Computed values

GFN1-xTB (tight binding) gives MoSi₃C₄ (#156) a N(E) within ~0.2 eV of E_F of 0.406 states/eV per atom.
revPBE predicts that PtNi₃Si₄ (#6) (at 7.5 GPa) has a N(E) within ~0.2 eV of E_F of 0.278 states/eV per atom.
r2SCAN predicts that molybdenum (#194) has a N(E) within ~0.2 eV of E_F of 1.168 states/eV per atom and an average electron speed at the Fermi level of 5.466 10⁵ m/s.
As measured, unstrained CoFe (CuZn type, Pm-3m) has an ordered moment of 3 μB (for Fe, ordered state). PBEsol predicts that CoFe (#65) (+4.5% uniaxial strain along [100]) has a N(E) within ~0.2 eV of E_F of 0.944 states/eV per atom, an average electron speed at the Fermi level of 3.546 10⁵ m/s, a spin polarisation in the vicinity of the Fermi level of -62.49 %, a highest spin magnetic moment among all atomic sites of 2.580 Bohr magnetons, an elastic strain energy of 8.588 meV atom⁻¹ and a uniaxial stress σ (positive in tension) of 5.682 GPa.
r2SCAN predicts that hexagonal ReB2 (P63/mmc) has a N(E) within ~0.2 eV of E_F of 0.198 states/eV per atom.
PBEsol predicts that B2 NbRu (#221) has a N(E) within ~0.2 eV of E_F of 1.532 states/eV per atom and an average electron speed at the Fermi level of 3.449 10⁵ m/s.
RPBE gives Ba2TiMnO6 (P4/mmm) (remark: not the ground state; doubtful) a N(E) within ~0.2 eV of E_F of 0.256 states/eV per atom and a spin polarisation in the vicinity of the Fermi level of 61.35 %.
LDA gives AuPb₂Sn₂ (#37) (+2% biaxial strain in the (001) plane) a N(E) within ~0.2 eV of E_F of 0.549 states/eV per atom.
PBE gives Hf2Ti3N5 (R-3m) (+2% biaxial strain in the (0001) plane) a N(E) within ~0.2 eV of E_F of 0.403 states/eV per atom, an elastic strain energy of 12.34 meV atom⁻¹ and a mean biaxial stress (tension positive) of 9.384 GPa.
PBEsol predicts that Ga₂Ta₃ (#127) has a N(E) within ~0.2 eV of E_F of 0.309 states/eV per atom.
PBEsol predicts that Cu₂TlSe₂ (#139) has a N(E) within ~0.2 eV of E_F of 0.448 states/eV per atom.
AM05 predicts that Fe₂Co₃Pt₃ (#115) has a N(E) within ~0.2 eV of E_F of 0.875 states/eV per atom, a spin polarisation in the vicinity of the Fermi level of -42.60 % and a highest spin magnetic moment among all atomic sites of 2.918 Bohr magnetons.
PBE predicts that 2H-elemental silver (+0.75% biaxial strain in the (0001) plane) has a N(E) within ~0.2 eV of E_F of 0.294 states/eV per atom, an average electron speed at the Fermi level of 13.13 10⁵ m/s, an elastic strain energy of 0.894 meV atom⁻¹ and a mean biaxial stress (tension positive) of 1.152 GPa.
PBEsol predicts that tantalum monoarsenide (#194) has a N(E) within ~0.2 eV of E_F of 0.288 states/eV per atom, an average electron speed at the Fermi level of 3.572 10⁵ m/s and a total energy with respect to the I41md structure of 79.35 meV atom⁻¹.
LDA gives TiPdGe (#129) a N(E) within ~0.2 eV of E_F of 0.822 states/eV per atom.
r2SCAN gives Ca₂WN₂ (#12) (+3% biaxial strain in the (100) plane) a N(E) within ~0.2 eV of E_F of 0.383 states/eV per atom.
LDA predicts that HgSnSTe (#123) (at 4 GPa) has a N(E) within ~0.2 eV of E_F of 0.254 states/eV per atom and an average electron speed at the Fermi level of 7.898 10⁵ m/s.
RPBE gives SrAl₂Si₂ (#164) (at 3 GPa) a N(E) within ~0.2 eV of E_F of 0.132 states/eV per atom.
r2SCAN predicts that Co₃Pd₃In₂Sb₂ (#25) has a N(E) within ~0.2 eV of E_F of 0.547 states/eV per atom, a spin polarisation in the vicinity of the Fermi level of -23.09 % and a highest spin magnetic moment among all atomic sites of 1.683 Bohr magnetons.
WC predicts that TaSi₄C₅ (#160) has a N(E) within ~0.2 eV of E_F of 0.274 states/eV per atom.
PBE predicts that RuCoPtNi (#47) has a N(E) within ~0.2 eV of E_F of 1.546 states/eV per atom, a spin polarisation in the vicinity of the Fermi level of -7.02 % and a highest spin magnetic moment among all atomic sites of 1.448 Bohr magnetons.
PBE gives FeIrP (#38) (remark: doubtful) a N(E) within ~0.2 eV of E_F of 0.393 states/eV per atom and a spin polarisation in the vicinity of the Fermi level of -59.50 %.
PBE gives MnFe2Co (C2/m) a N(E) within ~0.2 eV of E_F of 1.024 states/eV per atom, a spin polarisation in the vicinity of the Fermi level of 35.34 % and a highest spin magnetic moment among all atomic sites of 2.446 Bohr magnetons.
AM05 gives TiSnN₂ (#166) (at 7.5 GPa) a N(E) within ~0.2 eV of E_F of 0.179 states/eV per atom and an average electron speed at the Fermi level of 2.859 10⁵ m/s.
WC gives Tl₂Sn₂H₅Br (#123) (at 1 GPa) (remark: doubtful) a N(E) within ~0.2 eV of E_F of 0.107 states/eV per atom.
revPBE gives CaCu5-type NdPt₅ (+2% uniaxial strain along [0001], other dimensions held) a N(E) within ~0.2 eV of E_F of 3.445 states/eV per atom, a spin polarisation in the vicinity of the Fermi level of 78.72 % and a highest spin magnetic moment among all atomic sites of 3.226 Bohr magnetons.
rSCAN gives RuIr5 (C2/m) (-3.6% uniaxial strain along [001]) a N(E) within ~0.2 eV of E_F of 0.807 states/eV per atom.
r2SCAN+rVV10 gives LiSc2Ga2 (P4/mbm) (+1.2% biaxial strain in the (100) plane) a N(E) within ~0.2 eV of E_F of 0.689 states/eV per atom.
PW91 gives SbAlP2 (R3m) (remark: doubtful) a N(E) within ~0.2 eV of E_F of 0.093 states/eV per atom.
PBEsol gives CoPd3GeSi3 (Pm) a N(E) within ~0.2 eV of E_F of 0.300 states/eV per atom.
LDA gives NiSn3P4 (I-42m) (remark: doubtful) a N(E) within ~0.2 eV of E_F of 0.081 states/eV per atom.
r2SCAN predicts that TaSi₃C₂Ge₂ (#6) has a N(E) within ~0.2 eV of E_F of 0.289 states/eV per atom.